Task: estimate the HSE06 result for a near-interface V_As in a pseudomorphic Al₀.₂₅Ga₀.₇₅As/GaAs(001) heterostructure (at a depth of 2.1 Å in the Al₀.₂₅Ga₀.₇₅As from interface 1, with 1 Al + 3 Ga as nearest neighbors) (remark: one site in one model; one charge is only metastable; this method missed its lab check).
Answer: transition level above valence band of Al0.25Ga0.75As (+2/+1) -0.16 eV and transition level below conduction band of Al0.25Ga0.75As (+2/+1) 1.73 eV